Computed values

r2SCAN gives the Ag-Sn compound Ag3Sn in Imm2 a CIE L* of 90, a CIELAB a* (+ red, − green) of -1, a b* (CIELAB color) of 5 and a C* of 5.

r2SCAN shifted to the HSE06 gap gives the sodium zinc sulfide Na6ZnS4 in P63mc an ordinary index n_o at 589 nm (E ⊥ c) of 2.02 and an index of refraction along c at a wavelength of 589 nm of 2.00.

r2SCAN gives the francium potassium yttrium fluoride Fr2KYF6 in Fm-3m a K 3p orbital occupancy per atom of 6.0, a band center ε_3p − E_VBM of occupied K states of -8.80 eV, an Y 4d orbital occupancy per atom of 1.0, a band center ε_4d − E_VBM of occupied Y states of -1.21 eV, a F 2p orbital occupancy per atom of 5.7 and a band center ε_2p − E_VBM of occupied F states of -0.49 eV.

r2SCAN + SOC predicts that the actinium bismuth protactinium oxide AcBiPa2O8 in Pmmm has a SOC-induced valence-band spin splitting of 0.00 meV, a VB spin-splitting coefficient α of 0.00 eV Å, a SOC-induced conduction-band spin splitting of 0.00 meV and a linear spin-splitting coefficient of the conduction band of 0.00 eV Å.

r2SCAN+rVV10 predicts that the radium strontium selenide RaSr2Se3 in P-3m1 has a theoretical VBM–CBM gap of 2.45 eV.

r2SCAN predicts that Sc3AsS2 in P-3m1 has a modulus of rigidity of 60.9 GPa, a Young's modulus of 152 GPa, a Poisson ratio of 0.25, a density ρ of 4.07 g/cc, a bulk modulus of 99.3 GPa and a universal anisotropy index A^U of 0.80.

r2SCAN predicts that the francium sodium cadmium fluoride Fr2NaCdF6 in Fm-3m has an average volume per atom of 18.5 Å³ per atom.

r2SCAN predicts that the titanium palladium nitride Ti4Pd2N in Fd-3m has a plasma frequency ω_p of 1.91 eV, a root mean square (RMS) electron velocity on the Fermi surface of 1.52 ×10⁵ m/s, a ρλ of 22.7 ×10⁻¹⁶ Ω m² and a spin polarisation of the current of -18 %.

r2SCAN+U gives the barium aluminum molybdenum oxide Ba2AlMoO6 in C2/m an energy above the ground-state hull of 70 meV/atom and a density ρ of 6.14 g/cc.

r2SCAN predicts that recoil-free γ-ray resonance absorption by ruthenium-99 in Sc-Fe-Ru compound Sc2FeRu3 in R-3m has an isomer shift (IS) at the Ru site relative to Ru metal of 0.20 mm/s, a quadrupole coupling eQV_zz at the Ru site of 0.26 mm/s, a main component V_zz of the EFG tensor at Ru of 3.37 ×10²¹ V/m² and a η of the EFG at Ru of 0.50.

r2SCAN gives Sc3Al3C2O5 in P63/mmc an Al–O nearest-neighbor distance of 1.84 Å, an Al–C nearest-neighbor distance of 2.01 Å, a Sc–O nearest-neighbor distance of 2.13 Å and a Sc–C nearest-neighbor distance of 2.38 Å.

r2SCAN+U gives the titanium oxide Ti8O15 in P1 an average QTAIM atomic volume of Ti of 7.2 Å3 and an average QTAIM atomic volume of O of 12.5 Å3.

r2SCAN predicts that the Sr-Ir-Zn compound SrIr2Zn5 in Immm has a N(E_F) including spin-orbit coupling of 0.37 per eV per atom.

r2SCAN predicts that the Th-Mn compound Th6Mn23 in Fm-3m has a plasma frequency ω_p of 2.06 eV, a root mean square (RMS) electron velocity on the Fermi surface of 2.31 ×10⁵ m/s, a ρλ of 29.4 ×10⁻¹⁶ Ω m² and a spin polarisation of the current of 6 %.

GW (G0W0 from r2SCAN) predicts that antifluorite Mg2C has a theoretical VBM–CBM gap of 1.64 eV.

r2SCAN gives Zn3B7O13Cl in R3c a modulus of rigidity of 96.2 GPa, a Young's modulus of 238 GPa, a Poisson ratio of 0.24, a density ρ of 3.88 g/cc, a bulk modulus of 151 GPa and a universal anisotropy index A^U of 0.07.